Simulation summary

formula & space group & system & experimental value & theory & remark & result \\
\hline
Hf₂ZnC & R3̄m & - & - & DFT-r2SCAN & - & N(E) within ~0.2 eV of EF 0.423 states/eV per atom; average band velocity magnitude at EF 4.400 10⁵ m/s \\
MgAg₈Sn₂ & P1̄ & neutral Ag-site vacancy (site 1 of 4), 33-atom supercell, referenced to the pure elements & - & PET-OMat-S (machine-learned potential) & - & defect formation energy 0.6 eV \\
KLiCu2Br4 & I222 & - & - & DFT-PBEsol & - & shear sound speed (polycrystalline) 1.211 km/s; Debye temperature from elastic constants 134.7 K \\
HfZrAsP (112̄0) surface & P3̄m1 & thickness t = 3.7 Å & - & DFT-PBEsol & - & N(E) within ~0.2 eV of EF 0.492 states/eV per atom \\
Cu₈P (100) surface & I4/mmm & thickness t = 7.6 Å & - & DFT-r2SCAN & - & surface formation energy 1.5 J/m2 \\
HfZrCSi (110) surface & P4/mmm & thickness t = 12.5 Å & - & optB86b-vdW & doubtful: it includes the strain energy of another functional's geometry & surface formation energy 1.2 J/m2 \\
CoRhNi6Cu6 & Pm & - & - & DFT-r2SCAN & - & mean atomic volume 11 Å³/atom \\
MnNi₃ & I4/mmm & - & MnNi3 (Pm-3m): ordered moment = 3.2 μB (for Mn, ordered alloy) & GAM & - & N(E) within ~0.2 eV of EF 0.874 states/eV per atom; spin polarization around the Fermi energy -58.80 %; largest atomic spin magnetic moment 3.525 μ_B \\
Mg6S5Se & C2/m & (010) surface, 16.6 Å film & - & HSE12s & - & conduction band minimum below the vacuum level 3.0 eV \\
ScHfP₂ (110) surface & I4₁/amd & thickness t = 3.7 Å & - & DFT-HSE06 & - & work function 3.6 eV \\
La8AgGa2 & P-1 & - & - & DFT-HSE06 & - & N(E) within ~0.4 eV of EF 0.808 states/eV per atom \\
V11Pt & Immm & (001) surface, 6.2 Å film & - & DFT-PBEsol & - & work function 4.8 eV \\
CaSc₂Zn₉ (100) surface & C2/m & thickness t = 4.3 Å & - & SG4 & - & N(E) within ~0.2 eV of EF 0.933 states/eV per atom \\
Pt₂Pd₅ & C2/m & neutral Pt-site vacancy, 28-site supercell, μ_Pd at the Pd-rich limit & - & PET-OMAD-S (machine-learned potential) & - & defect formation energy 1.4 eV \\
Nb4CoP & P4/mcc & B substituting for P, 1 in 4 & - & DFT-PBEsol & - & N(E) within ~0.4 eV of EF 0.889 states/eV per atom \\
Cu₂B₂S₃Se & C2 & As on the S site (site 2 of 2), sublattice concentration 1/12 & - & DFT-PBEsol & doubtful: the moment doesn't fit the electron count, so bands are partly filled on this k-mesh & total spin magnetic moment of the cell 0.889 μ_B; largest atomic spin magnetic moment 0.116 μ_B \\
ScGa₂AlN₄ & Amm2 & neutral Ga on the Al site, 32-atom supercell & - & HSE12 & - & theoretical widest band gap in the vicinity of the Fermi level 4.053 eV; theoretical highest occupied to lowest unoccupied eigenvalue gap 4.053 eV \\
Na₅GaGe₂ & P2₁/m & neutral Ga on the Na site (12-fold site), 32-atom supercell & - & DFT-PBEsol & - & N(E) within ~0.4 eV of EF 0.185 states/eV per atom \\
Cs₂InBiI₆ & R3̄ & Sb on the Bi site, sublattice concentration 1/4 & - & DFT (LDA) & doubtful: it includes the strain energy of another functional's geometry & substitutional energy 0.3 eV \\
ordered Mg₀.₂₅Zn₀.₇₅Cu & P4/mmm & neutral Zn-site vacancy (site 2 of 3), 32-atom supercell, referenced to the pure elements & - & BEEF-vdW & doubtful: it includes the strain energy of another functional's geometry & defect formation energy 1.4 eV \\
CsClF6 & R-3m & - & - & DFT-PBEsol & - & incompressibility 11 GPa \\
IrCo & P-6m2 & (11-20) surface, 5.3 Å film & - & DFT (LDA) & - & theoretical band gap 0.0 eV \\
NaZr₂TiF₁₁ & C2/m & Cl on the F site (site 1 of 5), sublattice concentration 1/22 & - & DFT-r2SCAN & - & lattice parameter a 9.334 Å; unit cell dimension b 6.734 Å; cell length c 8.005 Å; average bond length at the dopant site (2 nearest neighbors) 2.590 Å; relative variation of the volume per atom 0.519 % \\
Hf4PtS10 & C2/m & sheet, 1 layer & - & SCAN+rVV10 & - & conduction band minimum below the vacuum level 5.0 eV \\
Ge3Si7C2 & Cm & N substituting for C (next to 2 Ge and 2 Si), 1 in 6 & - & DFT-PBEsol & - & N(E) within ~0.4 eV of EF 0.114 states/eV per atom \\
Sn₂GeSi₉ & P1 & neutral Sn-site vacancy (next to 4 Si), 24-atom supercell, referenced to the pure elements & - & r2SCAN-L & doubtful: it includes the strain energy of another functional's geometry & defect formation energy 3.0 eV \\
Nb2CoNi3 & P63/mmc & (10-10) surface, 4.1 Å film & - & SevenNet-l3i5 (machine-learned potential) & - & surface formation energy 1.8 J/m2 \\
Ta₄Mo (0001) surface & R3̄m & thickness t = 9.4 Å & - & DFT-HSE06 & - & work function 3.6 eV \\
Ti5Sn3 & P63/mcm & Pb substituting for Sn, 1 in 12 & - & DFT-HSE06 & - & substitutional energy 0.8 eV \\
SmCd₂ & - & (101̄0) thin film, ~9 Å thick, outermost Cd replaced by Li & - & DFT-r2SCAN & - & work function 3.1 eV \\
V₃Cr₃Ge₂ & R32 & - & - & HSEsol & - & N(E) within ~0.2 eV of EF 0.347 states/eV per atom \\
Ba₆PtS₅ (010) surface & C2/m & thickness t = 13.4 Å & - & r2SCAN+rVV10 & - & ionization potential 4.1 eV \\